First-principles data

Cl interstitial in amorphous In-Ga-Zn-O (In:Ga:Zn = 1:2:1), where the charge -1 state is a chloride ion with Cl bound to one Ga at 2.39 Å and one Zn at 2.43 Å, Fermi energy at the conduction band edge, relative to half a Cl2 molecule / HSE06 (remark: a learned potential made the glass; not checked against measurements; one site in one model; includes a lasting rearrangement of the glass) / formation energy (charge -1): -0.73 eV
H interstitial near the Ge(001) interface with SiO2, 0.4 Å into the amorphous SiO2 from interface 2, bonded to 1 O at charge +1, bonded to 1 O at charge -1, Fermi level at the VBM of Ge, against H2 molecules / HSE06 (remark: one site in one model; includes a wider rearrangement of the stack; its rebonding leaves an atom further out short of a bond; the H stays a proton, with its electrons on the stack's own atoms; its depth differs with its charge; not checked against measurements) / formation energy (charge -1): 0.99 eV
interstitial N atom in the vicinity of the a-Al2O3/a-InGaZnO4 interface, 1.1 Å into the amorphous InGaZnO4 from interface 1, bonded to 1 Ga + 2 O at charge +3, bonded to 1 Al + 1 Ga + 1 O + 1 Zn at charge -1, Fermi level at the VBM of amorphous InGaZnO4, against N2 molecules / r²SCAN (remark: one site in one model; not checked against measurements) / formation energy (charge +2): 0.38 eV / formation energy (charge 0): 2.79 eV / formation energy (charge -1): 4.72 eV
BH2 adsorbed on an Ir(111) slab already carrying 2.5 Me-amd per nm², 1.61 nm² cell, Me-amd: N,N'-dimethylacetamidinate / RPBE//rev-vdW-DF2 (remark: the same calculation in rev-vdW-DF2 missed its lab check on clean surfaces) / formation energy (against BH3(g) and H2(g)): -1.39 eV
O interstitial in amorphous In-Ga-Zn-O (In:Ga:Zn = 2:3:1), site stable as a peroxide at charge 0, O coordinated by Ga (1.90 Å) and In (2.16 Å), its partner O by Ga (1.94 Å) and Zn (2.18 Å), with E_F at the CBM and the chemical potential taken from ½O2 / r²SCAN (remark: a learned potential made the glass; not checked against measurements, and a related check on crystals missed; one site in one model; includes a lasting rearrangement of the glass) / formation energy (charge -2): -1.76 eV
iPr-amd adsorbed on Al/Cu-terminated η2-CuAl(001) (axes b < c < a), iPr-amd: N,N'-diisopropylacetamidinate / rev-vdW-DF2 (remark: this method missed its lab check) / formation energy (against CH4(g), NH3(g) and H2(g)): 4.52 eV
CoCl adsorbed on the mixed aluminum/cobalt-terminated (110) face of CoAl already carrying 14.3 aluminum adatoms per square nanometer, lateral cell area: 0.91 nm² / rev-vdW-DF2 (remark: this method missed its lab check on clean surfaces; the surface itself rearranges; an adsorbed state may be short-lived) / formation energy (against Co(s), HCl(g) and H2(g)): -1.19 eV
O interstitial in amorphous In-Ga-Zn-O (In:Ga:Zn = 4:1:1), site whose q = 0 relaxed structure is a peroxide, cation distances 2.01 Å (Zn), 2.21 Å (In) and 2.65 Å (In) for one O, 2.20 and 2.26 Å (both In) for the other, n-type limit with E_F at the CBM, ½O2 reservoir / DD-PBE0 (remark: a learned potential made the glass; not checked against measurements, and a related check on crystals missed; one site in one model) / formation energy (charge -2): -1.29 eV
interstitial hydrogen close to the interface of a-HfO2 on 1L WSe2, 0.4 Å into the monolayer WSe2 from interface 2, bonded to 1 O at charge +1, bonded to 2 Hf at charge -1, Fermi level at the VBM of monolayer WSe2, against H2 molecules / HSE06+D3(BJ) (remark: one site in one model; not checked against measurements) / formation energy (charge +1): -1.57 eV / formation energy (charge 0): 1.98 eV
AlH(CH3) on the Al/Ru-terminated (110) surface of RuAl / r2SCAN+rVV10//rev-vdW-DF2 (remark: the same calculation in rev-vdW-DF2 missed its lab check; the slab's lower magnetic state isn't used) / formation energy (against Al(s) and CH4(g)): -1.88 eV
an interstitial O2 molecule in amorphous In-Zn oxide (In:Zn = 1:2), at a site beside a void where it rests at charge 0 as a triplet O2 molecule, with O bonded to Zn at 2.25 Å, Zn at 2.41 Å, and O bonded to no metal, Fermi level at the conduction band minimum, against O2 gas / HISS (remark: a learned potential made the glass; not checked against measurements, and a related check on crystals missed; without dispersion; one site in one model) / formation energy (charge -2): -0.57 eV
Hf(HN(CH3)2)(N(CH3)2)(NH2)Cp adsorbed on Hf/N-terminated HfN(100) / RPBE//rev-vdW-DF2 (remark: the same calculation in rev-vdW-DF2 missed its lab check; some starts fell apart, so it may be short-lived) / formation energy (against Hf(s), CH4(g), NH3(g) and H2(g)): 9.19 eV
interstitial O atom in the vicinity of the a-Al2O3/a-InGaZn4O7 interface, 0.1 Å deep in amorphous Al2O3 measured from interface 1, site bonded to 2 O for charge +2 and to 2 Al + 3 Zn for charge -2, Fermi level at the VBM of amorphous InGaZn4O7, O2 molecules as reservoir / HSE06 (remark: one site in one model; not converged with the cell's size; not checked against measurements) / formation energy (charge 0): 1.30 eV
an As vacancy near the interface of HfO2 on Ga-terminated GaAs(001), 4.7 Å into the GaAs from interface 1, the upper cation-terminated (001) face of GaAs against HfO2, at a site bonded to 4 Ga, Fermi level at the VBM of GaAs, against grey As / HISS (remark: one site in one model; the defect moves or rebonds away from this site; not checked against measurements) / formation energy (charge -3): 7.53 eV
substitutional fluorine impurity (F_O) in amorphous In-Ga-Zn-O of composition In:Ga:Zn = 10:1:1, site-averaged, E_F at the CBM, relative to ½F2 and ½O2 / HISS (remark: a learned potential made the glass; not checked against measurements; some sites trap no further electrons) / formation energy (charge +1): -1.16 eV
extra Cu atom at an interstitial site near the SiO2/Si3N4 interface, 0.5 Å into the amorphous SiO2 from interface 2, bonded to 2 N + 2 O at charge +2, bonded to 1 N + 1 O + 2 Si at charge -1, Fermi level at the VBM of amorphous Si3N4, against fcc Cu / HISS (remark: one site in one model; its depth differs with its charge; a hybrid's energy for a metal is a doubtful reference; not checked against measurements) / formation energy (charge +1): -0.75 eV
a Si vacancy near the interface of Si2N2O on Si(001), 7.8 Å into the Si from interface 1, at a site bonded to 4 Si, Fermi level at the VBM of Si, against Si / HSE06 (remark: one site in one model; a nearby site is lower; a lower state of another sort isn't counted; not checked against measurements) / formation energy (charge +2): 3.97 eV / formation energy (charge +1): 3.87 eV / formation energy (charge 0): 3.92 eV / formation energy (charge -1): 4.68 eV / formation energy (charge -2): 5.67 eV
SiH2CH3/C54-TiSi2(111) (Si termination, N(CH3)2 precoverage 3.7 nm⁻²), lateral cell area: 1.36 nm² / rev-vdW-DF2 (remark: this method missed its lab check on clean surfaces) / formation energy (against CH4(g), SiH4(g) and H2(g)): 0.19 eV / change in adsorption energy from the clean surface (positive if weaker): 0.48 eV
a Si vacancy near the interface of HfO2 on Si(001), 0.3 Å into the Si from interface 2, the lower (001) face of Si against HfO2, at a site bonded to 2 O + 2 Si, Fermi level at the VBM of Si, against Si / HSE06 (remark: one site in one model; includes a wider rearrangement of the stack; not converged with the cell's size; not checked against measurements) / formation energy (charge -2): 3.84 eV
interstitial O near the interface of amorphous HfO2 on amorphous In3GaZn2O8, 0.8 Å into the amorphous HfO2 from interface 2, bonded to 3 Hf + 1 Zn at charge 0, bonded to 3 Hf + 1 Zn at charge -2, Fermi level at the VBM of amorphous In3GaZn2O8, against O2 molecules / r²SCAN (remark: one site in one model; not checked against measurements) / formation energy (charge 0): 0.71 eV / formation energy (charge -1): 1.76 eV / formation energy (charge -2): 2.64 eV
Al(CH3)2Cp adsorbed on Al-terminated NiAl(100) / rev-vdW-DF2 (remark: this method missed its lab check; an adsorbate's ring lies on the surface, and has nearly left its metal) / formation energy (against Al(CH3)2Cp(g)): -2.70 eV / formation energy (against Al(s), CH4(g) and H2(g)): 4.34 eV
vacant O site in amorphous In–Ta oxide (In:Ta = 5:1), mean of 3 O sites each with 3 In nearest neighbours, E_F = E_CBM, ½O2 reference / HSE06 (remark: a learned potential made the glass; not checked against measurements; single trapped electrons weren't searched, and may be lower in hybrids; some of its traps are shallow in r2SCAN, and may ionise in a larger cell; at some sites another trap is over 1 eV lower) / formation energy (charge 0): 2.78 eV
cyclo[CCH(O)CH2CH2CCHCH2CH2](ads) on Rh(100) / rev-vdW-DF2 (remark: this method missed its lab check; some starts fell apart, so it may be short-lived) / formation energy (against H2O(g), CH4(g) and H2(g)): 6.47 eV
HCOO/Mo(321) with 1.8 acac nm⁻² preadsorbed, 1.67 nm² cell, acac: acetylacetonate / rev-vdW-DF2 (remark: this method missed its lab check on clean surfaces; the layer has a lower arrangement that the search missed) / formation energy (against H2O(g), CH4(g) and H2(g)): -0.48 eV
near-interfacial O vacancy in the Al2O3/GaAs(001) heterostructure (As-terminated substrate), 1.8 Å into the amorphous Al2O3 from interface 1, the upper As-terminated (001) face of GaAs against Al2O3, at a site bonded to 3 Al, Fermi level at the VBM of GaAs, against O2 molecules / HISS (remark: one site in one model; not checked against measurements) / formation energy (charge 0): 6.44 eV / formation energy (charge -1): 8.12 eV / formation energy (charge -2): 9.79 eV
SiBr2CH3 adsorbed on Sc/Si-terminated ScSi(010) (axes c < a < b) / r2SCAN+rVV10//rev-vdW-DF2 (remark: the same calculation in rev-vdW-DF2 missed its lab check; some starts fell apart, so it may be short-lived) / formation energy (against CH4(g), SiH4(g), HBr(g) and H2(g)): -3.28 eV
O-precovered (14.5 atoms/nm²) Si termination of tetragonal WSi2(112) with one W adatom added, lateral cell area: 1.24 nm² / optB88-vdW//rev-vdW-DF2 (remark: the same calculation in rev-vdW-DF2 missed its lab check on clean surfaces; the surface itself rearranges; the layer rearranges into a higher form than its reference, and a lower one may exist; an adsorbed state may be short-lived; the layer has a lower arrangement that the search missed; may include a further rebuilding of the surface) / formation energy (against W(s)): 1.17 eV / change in adsorption energy from the clean surface (positive if weaker): -0.27 eV
CH3NC(CH)N adsorbed on Al/Cu-terminated θ-CuAl2(101) / optB88-vdW//rev-vdW-DF2 (remark: the same calculation in rev-vdW-DF2 missed its lab check) / formation energy (against CH4(g), NH3(g) and H2(g)): 2.56 eV
near-interface Zn_Al in an a-Al2O3/a-In3GaZn2O8 stack, 0.3 Å into the amorphous Al2O3 from interface 1, at a site bonded to 4 O, Fermi level at the VBM of amorphous In3GaZn2O8, against hcp Zn and fcc Al / r²SCAN (remark: one site in one model; not checked against measurements) / formation energy (charge 0): 5.66 eV / formation energy (charge -1): 5.92 eV
O interstitial in amorphous In-Ga-Zn-O (In:Ga:Zn = 2:1:3), at a site where it rests at charge 0 as a peroxide ion, with O bonded to Zn at 2.01 Å, Ga at 2.13 Å, Zn at 2.39 Å, and O bonded to Zn at 1.98 Å, Zn at 2.09 Å, In at 2.50 Å, Fermi level at the conduction band minimum, against ½O2 / HSE06 (remark: a learned potential made the glass; not checked against measurements, and a related check on crystals missed; one site in one model; includes a lasting rearrangement of the glass) / formation energy (charge -2): -0.20 eV
dmpd adsorbed on Ru(10-15) precovered with 13.3 O per nm², 1.35 nm² cell, dmpd: 2,4-dimethylpentadienyl / optB88-vdW//rev-vdW-DF2 (remark: the same calculation in rev-vdW-DF2 missed its lab check on clean surfaces; the layer rearranges into a higher form than its reference, and a lower one may exist; the search may have missed a lower arrangement of the layer) / formation energy (against CH4(g) and H2(g)): 5.84 eV / change in adsorption energy from the clean surface (positive if weaker): 2.62 eV
O vacancy near the interface in HfO2/SiO2/Si(110), 0.3 Å into the amorphous SiO2 from interface 2, the first interface of SiO2 with HfO2, at a site bonded to 1 Hf + 1 Si, Fermi level at the VBM of Si, against O2 molecules / HSE06 (remark: one site in one model; includes a wider rearrangement of the stack; not checked against measurements) / formation energy (charge +1): 4.94 eV